Calculated properties

Formula, Space group, Theory, Formation energy from the elements [eV atom⁻¹]
IrK3O5, No. 152, DFT (r2SCAN), -1.32